Simulation summary

Ag2Cr3TaS8 [Pm] by r2SCAN → states at Fermi level with spin-orbit coupling 0.21 per eV per atom
Pt<sub>2</sub>NiMg [P4/mmm, tetragonal] by r2SCAN → states at Fermi level with spin-orbit coupling 0.60 per eV per atom, cohesive energy with spin-orbit coupling 4.64 eV/atom